First-principles data

According to DFT-r2SCAN, Cs2InCrF6 (Fm-3m, No. 225) has a volume per atom of 18.9 Å3/atom.
According to DFT-r2SCAN, Lu2Hf2N3 (R-3m, No. 166) has a mass per unit volume of 12.54 g/cm³, an energy relative to competing phases of 32 meV atom⁻¹, a cohesive energy of the solid of 6.86 eV per atom and a D(E_F) of 0.30 per eV per atom.
According to r²SCAN+rVV10, K3BiSe3 (P213) has a ΔH_f of -1.13 eV per atom.
According to DFT-r2SCAN, Ba4La12Ni16Sn29Sb3 (Cmm2, No. 35) has a volume per atom of 24.2 Å3/atom.